DFT results

[DFT-PBEsol] ScInGaN3 in Cm, neutral Sc-on-Ga antisite (site 1 of 2), 36-atom cell, from the pure elements: ΔEf = -2.6 eV
[BEEF-vdW] ordered Sn0.3Ge0.7 in I-4m2, tetragonal, neutral Sn vacancy (next to 4 Sn), in the germanium-rich limit, using a cell of 30 atoms (remark: doubtful: it includes the strain energy of another functional's geometry): ΔEf = -0.4 eV
[TM] Al7P5As2 in Cm, monoclinic, neutral P antisite on the Al site (site 2 of 7), 42-atom supercell, referenced to the pure elements (remark: doubtful: it includes the strain energy of another functional's geometry): ΔEf = 2.8 eV
[r2SCAN+D4] ordered Rb0.5Li0.5Br in Immm, orthorhombic, neutral Li vacancy, 40-atom supercell, referenced to the pure elements: ΔEf = 4.4 eV
[hybrid DFT (HSE06)] ZrHfCS in R3m, rhombohedral, neutral Zr vacancy, 28-atom supercell, referenced to the pure elements (remark: doubtful: it includes the strain energy of another functional's geometry): ΔEf = 5.1 eV
[DFT-PBEsol] InZr3 in I4/mmm, tetragonal, neutral In antisite on the Zr site (site 1 of 2), in the zirconium-rich limit, using a cell of 36 atoms: ΔEf = 0.9 eV
[mBEEF] Nb3HfCa4N8 in R-3m, rhombohedral, neutral Nb vacancy, 32-atom supercell, referenced to the pure elements (remark: doubtful: it includes the strain energy of another functional's geometry): ΔEf = 5.1 eV
[SevenNet-0+D3(BJ) (machine-learned potential)] Al2GaN3 in C2/m, monoclinic, neutral Ga antisite on the Al site (site 2 of 2), 48-atom supercell, referenced to the pure elements: ΔEf = 2.4 eV